DFT results

We ran HSE06 on a neutral Zn-on-Mg antisite (4-fold site) in Mg5Zn4Al4 (P-1) (26-atom cell, from the pure elements) (remark: doubtful: it includes the strain energy of another functional's geometry) and found that its defect formation enthalpy ΔH_f is -0.1 eV.

When Se_Te^× (site 1 of 4) in ordered Mg0.125Cd0.875Se0.5Te0.5 (P3m1) (48-atom cell, μ_i = μ_i(pure element)) is calculated with HSE06 (remark: doubtful: it includes the strain energy of another functional's geometry), the defect formation enthalpy ΔH_f is -0.4 eV.

When a neutral Ca interstitial in CaLa4Se5 (I4/m) (30-atom cell, from the pure elements) is calculated with PET-MAD-S 1.6 (machine-learned potential), the defect formation enthalpy ΔH_f is 4.1 eV.

We ran PBEsol on Si_C^× (next to 3 Si and 1 Ti) in TiSi4C5 (I-4) (40-atom cell, μ_i = μ_i(pure element)) and found that its defect formation enthalpy ΔH_f is 2.9 eV.

When Va_Mo^× in TiMo2Pt (P42/mmc) (32-atom cell, μ_i = μ_i(pure element)) is calculated with mBEEF (remark: doubtful: it includes the strain energy of another functional's geometry), the defect formation enthalpy ΔH_f is 2.5 eV.

We ran PBEsol on a neutral Sr vacancy in SrHOI (C2/m) (32-atom cell, from the pure elements) and found that its defect formation enthalpy ΔH_f is 8.7 eV.

When H_i^× in SrPd2Ga (P63/mmc) (32-atom cell, μ_i = μ_i(pure element)) is calculated with r²SCAN, the defect formation enthalpy ΔH_f is -0.5 eV.

We ran SCAN on B_i^× in V2Al (I4/mmm) (supercell of 27 atoms, under aluminum-rich conditions) (remark: doubtful: it includes the strain energy of another functional's geometry) and found that its defect formation enthalpy ΔH_f is 0.7 eV.

We ran r²SCAN on Va_Sr^× in Li2SrAsH (Cmcm) (40-atom cell, μ_i = μ_i(pure element)) and found that its defect formation enthalpy ΔH_f is 3.8 eV.

We ran PBEsol on a neutral S vacancy (5-fold site) in Ca3Y3AgS8 (R-3m) (30-atom cell, from the pure elements) and found that its defect formation enthalpy ΔH_f is 3.2 eV.

We ran HSE06 on Va_Y^× (site 2 of 2) in Y6GaTe5 (C2/m) (36-atom cell, μ_i = μ_i(pure element)) (remark: doubtful: it includes the strain energy of another functional's geometry) and found that its defect formation enthalpy ΔH_f is 1.6 eV.

When Va_Nb^× (site 1 of 5) in Nb5MoC3N3 (P3m1) (48-atom cell, μ_i = μ_i(pure element)) is calculated with mBEEF (remark: doubtful: it includes the strain energy of another functional's geometry), the defect formation enthalpy ΔH_f is 2.9 eV.

We ran PBEsol on a neutral Al-on-Ti antisite in TiFe3Al2 (P4/mmm) (24-atom cell, from the pure elements) and found that its defect formation enthalpy ΔH_f is 0.2 eV.

When Va_Ge^× in ordered Sn0.5Ge0.125Si0.375 (P1) (32-atom cell, μ_i = μ_i(pure element)) is calculated with r²SCAN, the defect formation enthalpy ΔH_f is 1.2 eV.

When Va_Na^× in Na2AgCl3 (I4/mmm) (30-atom cell, μ_i = μ_i(pure element)) is calculated with r²SCAN, the defect formation enthalpy ΔH_f is 4.0 eV.

We ran MACE-MPA-0 (machine-learned potential) on a neutral N vacancy in SnGe2N4 (I-42d) (28-atom cell, from the pure elements) and found that its defect formation enthalpy ΔH_f is 1.1 eV.

We ran r²SCAN on Pb_S^× (site 4 of 4) in PbSnS2 (C2/m) (48-atom cell, μ_i = μ_i(pure element)) (remark: doubtful: the cells may differ in a second way, such as a distortion that only some of them made, so their differences needn't come from the stated change) and found that its defect formation enthalpy ΔH_f is 2.4 eV.

We ran r2SCAN+rVV10 on Va_Pd^× (site 3 of 5) in ZrPd14Au (P4/mmm) (32-atom cell, μ_i = μ_i(pure element)) and found that its defect formation enthalpy ΔH_f is 1.7 eV.

When Va_Ag^× in Y2CrAgC (P4/mmm) (30-atom cell, μ_i = μ_i(pure element)) is calculated with r²SCAN, the defect formation enthalpy ΔH_f is 1.6 eV.

We ran optB86b-vdW on Va_S^× (site 2 of 2) in ordered CdS0.75Se0.25 (P-4m2) (32-atom cell, μ_i = μ_i(pure element)) (remark: doubtful: it includes the strain energy of another functional's geometry) and found that its defect formation enthalpy ΔH_f is 2.8 eV.

We ran PET-OMat-S (machine-learned potential) on Ru_Mg^× in MgRuNiGa (Pmmm) (32-atom cell, μ_i = μ_i(pure element)) and found that its defect formation enthalpy ΔH_f is 1.0 eV.

When Va_O^× (5-fold site) in Na4NpO5 (I4/m) (30-atom cell, μ_i = μ_i(pure element)) is calculated with PBEsol, the defect formation enthalpy ΔH_f is 4.8 eV.

When a neutral Al vacancy in AlNbO4 (P2/c) (48-atom cell, from the pure elements) is calculated with r²SCAN, the defect formation enthalpy ΔH_f is 13.4 eV.

When Se_i^× in ordered Hf0.6Zr0.4S1.8Se0.2 (P3m1) (45-atom cell, μ_i = μ_i(pure element)) is calculated with SevenNet-0 (machine-learned potential) (remark: doubtful: it includes the strain energy of another functional's geometry), the defect formation enthalpy ΔH_f is 1.5 eV.

We ran WC on Va_Pd^× in Hf3Pd4Bi2Sb2 (Fmm2) (33-atom cell, μ_i = μ_i(pure element)) (remark: doubtful: it includes the strain energy of another functional's geometry) and found that its defect formation enthalpy ΔH_f is 1.9 eV.

We ran optPBE-vdW on a neutral O vacancy in NaCd2GaO4 (I-42m) (40-atom cell, from the pure elements) (remark: doubtful: it includes the strain energy of another functional's geometry) and found that its defect formation enthalpy ΔH_f is 3.2 eV.

We ran SevenNet-l3i5 (machine-learned potential) on Va_Ir^× in SrIrZnGa (R3m) (32-atom cell, μ_i = μ_i(pure element)) and found that its defect formation enthalpy ΔH_f is 1.1 eV.

We ran r2SCAN+D3(BJ) on Ti_Hf^× in ordered Hf0.5Ti0.5SSe (C2/m) (36-atom cell, μ_i = μ_i(pure element)) and found that its defect formation enthalpy ΔH_f is 0.9 eV.

When a neutral Au-on-Y antisite in Y2AuIn8 (Cmmm) (33-atom cell, from the pure elements) is calculated with LDA (remark: doubtful: it includes the strain energy of another functional's geometry), the defect formation enthalpy ΔH_f is 2.3 eV.

When O_i^× in Ir7Pt (Fm-3m) (supercell of 32 atoms, under platinum-rich conditions) is calculated with LDA (remark: doubtful: it includes the strain energy of another functional's geometry), the defect formation enthalpy ΔH_f is 1.8 eV.

When Va_Si^× (site 4 of 7) in Sn5Si7 (Pmm2) (supercell of 24 atoms, under tin-rich conditions) is calculated with PBEsol, the defect formation enthalpy ΔH_f is 2.2 eV.

We ran r2SCAN+SOC on a neutral Al-on-Ti antisite in Hf2Ti2Al3 (Cmmm) (28-atom cell, from the pure elements) (remark: doubtful: it includes the strain energy of another functional's geometry) and found that its defect formation enthalpy ΔH_f is 0.7 eV.